Calculated properties

Crystal  System  Method  Remark  Result
bare (110) face of tungsten  reaction [C8H18O3P]* + MoCl5 → Cl* + [C8H18O3P]MoCl4* at a full inhibitor layer of octylphosphonic acid (bound by OctPO3H2 → PC8H18O3* + ½ H2; 5.4 per nm²), less one molecule per cell,, 1.48 nm² supercell  optB88-vdW//r2SCAN+rVV10  not checked against measurements; the reference layer relaxed to a lower form  ΔE_r for forming the adsorbed products from the non-interacting reactants -1.97 eV
bare TiN(100)  reaction [C3H3N2]* + Ru(tmm)(CO)3 → [C3H3N2]Ru(tmm)(CO)2* + CO (Ru(tmm)(CO)3 = tricarbonyl(trimethylenemethane)ruthenium) at a full inhibitor layer of imidazole (bound by imidazole → C3H3N2* + ½ H2; 3.9 per nm²), 1.78 nm² cell, gas at 10 Pa  transition-state theory on rev-vdW-DF2//r2SCAN+rVV10  not checked against measurements; a higher saddle may lie on the way; from a constrained structure, not a true saddle; its electronic state is in doubt; other bonds change too; the top may be a constrained point on the way into the layer; with estimated vibrations  log10(r_net / s⁻¹) per site at 150 °C, competing reactions neglected -13.6; log10(r_net / s⁻¹) per site at 250 °C, competing reactions neglected -11.5; log10(r_net / s⁻¹) per site at 350 °C, competing reactions neglected -10.0
amorphous HfO2 surface with an OH density of 6.7 nm⁻²  reaction O-H* + Hf(OiPr)4 → O-Hf(OiPr)3* + iPrOH (Hf(OiPr)4 = tetraisopropoxohafnium) at a full inhibitor layer of aniline (bound by aniline + OH* → C6H6N* + H2O; 4.2 per nm²), 1.19 nm² supercell  ωB97M-V//r2SCAN+rVV10  not checked against measurements; a surface atom is drawn up, over an unknown barrier; an unconfirmed saddle; crowded by its periodic images; one patch of a glass that a learned potential made  energy barrier with respect to the adsorbed state 1.87 eV
amorphous SiO2 surface with an OH density of 4.1 nm⁻²  reaction O-H* + Ta(NtBu)(NMe2)3 → O-Ta(NtBu)(NMe2)2* + HNMe2 (Ta(NtBu)(NMe2)3 = (tert-butylimido)tris(dimethylamido)tantalum) at a full inhibitor layer of (dimethylamino)trimethylsilane (bound by SiMe3(NMe2) + H* → SiC3H9* + C2H7N; 2.8 per nm²), supercell area 1.45 nm², p_gas = 10 Pa  transition-state theory on ωB97M-V//r2SCAN+rVV10  not checked against measurements; from a constrained structure, not a true saddle; one patch of a glass that a learned potential made; the slab has a lower form; with estimated vibrations  log10(r_net / s⁻¹) per site at 150 °C, competing reactions neglected -17.8; log10(r_net / s⁻¹) per site at 250 °C, competing reactions neglected -15.2; log10(r_net / s⁻¹) per site at 350 °C, competing reactions neglected -13.4
bare (0001) face of ruthenium  reaction TaCl5 → TaCl4* + Cl* at a full inhibitor layer of butanethiol (bound by BuSH → C4H9S* + ½ H2; 5.7 per nm²), supercell area 1.57 nm², p_gas = 10 Pa  transition-state theory on rev-vdW-DF2//r2SCAN+rVV10  not checked against measurements; an unconfirmed saddle; the inhibitors move aside, over an unknown barrier; the product can fall back, so it assumes a further step that takes 1 s; with estimated vibrations  log10(r_net / s⁻¹) per site at 250 °C, competing reactions neglected -26.2; log10(r_net / s⁻¹) per site at 400 °C, competing reactions neglected -23.4; log10(r_net / s⁻¹) per site at 550 °C, competing reactions neglected -21.6